| Compound | Symmetry | System | Method | Average volume per atom [Å³ per atom] |
|---|---|---|---|---|
| K3La3S3TeSe2 | Cm | - | N12 | 31.0 |
| triclinic I8BrCl3 | P1 | (100) in-plane biaxial strain of -2.25% | rVV10 | 38.1 |
| B2AsP | P-4m2 | - | MS1 | 12.7 |
| NbTaSnSe6 | P3m1 | - | r2SCAN+rVV10 | 23.5 |